optB88-vdW//rev-vdW-DF2 predicts that the dissociation of adsorbed BH3 into adsorbed BH2 and H on B-precovered Ru(0001) (23.6 B atoms per nm²) (supercell area of 1.02 nm²) (remark: the same calculation in rev-vdW-DF2 missed its lab check on clean surfaces' barriers; the layer has a lower arrangement that the search missed; the saddle has no imaginary mode on a rigid slab; counts from the reactant's rearranged layer; the top may be too high, as its layer is in a higher form than the reactant's; the search may have missed a lower arrangement of the layer) has an apparent activation energy relative to the gas-phase reactant of -1.54 eV and a transition-state energy relative to that on the clean surface, both referenced to the gas phase of 0.90 eV.
RPBE//rev-vdW-DF2 gives the dissociation of adsorbed Al(CH3)3 into adsorbed Al(CH3)2 and CH3 on the Al/Ni-terminated NiAl(110) surface bearing 3.7 cyclopentadienyl (Cp) per nm² (supercell area of 1.64 nm²) (remark: this method puts whole depositions too far uphill; it may split as it lands; an adsorbed state may be short-lived) a reaction energy with each species adsorbed separately of 0.98 eV.